Calculated properties

r2SCAN+rVV10 run on wurtzite ZnO with Ca on 41.7% of the cation sites, stress-free, one quasi-random Zn28Ca20O48 cell (remark: this method missed its lab check) finished: ε∞,⊥ = 3.76, εzz^∞ (z ∥ c) = 3.74
r2SCAN run on calcium- and titanium-codoped wurtzite AlN, with 16.7% and 16.7% of cation sites occupied, respectively, (0001) growth plane, +2% biaxial strain, disorder represented by a single quasi-random Al32Ca8Ti8N48 supercell (remark: the same calculation in r2SCAN+rVV10 missed its lab check) finished: ε∞,⊥ = 5.19, εzz^∞ (z ∥ c) = 5.38
LDA run on wurtzite Al0.75Sc0.25N with O on 6.25% of the anion sites and compensating vacancies on 2.08% of the cation sites, (0001) film at +1% biaxial strain, one quasi-random Al35Sc12N45O3 cell (remark: the same calculation in r2SCAN+rVV10 missed its lab check) finished: ε∞,⊥ = 5.02, εzz^∞ (z ∥ c) = 5.22
LDA run on gallium- and yttrium-codoped wurtzite AlN, with 12.5% and 12.5% of cation sites occupied, respectively, relaxed lattice parameters and positions (zero stress), one Al36Ga6Y6N48 SQS, no configurational averaging (remark: the same calculation in r2SCAN+rVV10 missed its lab check) finished: ε∞,⊥ = 5.09, εzz^∞ (z ∥ c) = 5.24
r2SCAN run on wurtzite-type AlN with boron substituted on 12.5% of the cation sites, relaxed lattice parameters and positions (zero stress), one Al42B6N48 SQS, no configurational averaging (remark: the same calculation in r2SCAN+rVV10 missed its lab check) finished: ε∞,⊥ = 4.29, εzz^∞ (z ∥ c) = 4.47
PBEsol run on magnesium- and titanium-codoped wurtzite AlN, with 8.33% and 8.33% of cation sites occupied, respectively, (0001) growth plane, -2% biaxial strain, disorder represented by a single quasi-random Al40Mg4Ti4N48 supercell (remark: the same calculation in r2SCAN+rVV10 missed its lab check) finished: ε∞,⊥ = 4.95, εzz^∞ (z ∥ c) = 5.35
r2SCAN+rVV10 run on magnesium- and titanium-codoped wurtzite GaN, with 25% and 25% of cation sites occupied, respectively, relaxed lattice parameters and positions (zero stress), one Ga24Mg12Ti12N48 SQS, no configurational averaging (remark: this method missed its lab check) finished: ε∞,⊥ = 5.86, εzz^∞ (z ∥ c) = 6.07
HSE06 run on strontium- and zirconium-codoped wurtzite AlN, with 8.33% and 8.33% of cation sites occupied, respectively, relaxed lattice parameters and positions (zero stress), one Al40Sr4Zr4N48 SQS, no configurational averaging (remark: the same calculation in r2SCAN+rVV10 missed its lab check) finished: ε∞,⊥ = 4.60, εzz^∞ (z ∥ c) = 4.80
r2SCAN+rVV10 run on wurtzite-type AlN with scandium substituted on 12.5% of the cation sites, relaxed lattice parameters and positions (zero stress), one Al42Sc6N48 SQS, no configurational averaging (remark: this method missed its lab check) finished: ε∞,⊥ = 4.49, εzz^∞ (z ∥ c) = 4.70
r2SCAN+rVV10 run on wurtzite-type ZnO with magnesium substituted on 16.7% of the cation sites, (0001) growth plane, -2% biaxial strain, disorder represented by a single quasi-random Zn40Mg8O48 supercell (remark: this method missed its lab check) finished: ε∞,⊥ = 3.94, εzz^∞ (z ∥ c) = 4.09
LDA run on magnesium- and silicon-codoped wurtzite AlN, with 8.33% and 8.33% of cation sites occupied, respectively, (0001) growth plane, -3% biaxial strain, disorder represented by a single quasi-random Al40Mg4Si4N48 supercell (remark: the same calculation in r2SCAN+rVV10 missed its lab check) finished: ε∞,⊥ = 4.42, εzz^∞ (z ∥ c) = 4.73
PBEsol run on magnesium- and titanium-codoped wurtzite GaN, with 4.17% and 4.17% of cation sites occupied, respectively, relaxed lattice parameters and positions (zero stress), one Ga44Mg2Ti2N48 SQS, no configurational averaging (remark: the same calculation in r2SCAN+rVV10 missed its lab check) finished: ε∞,⊥ = 5.95, εzz^∞ (z ∥ c) = 6.17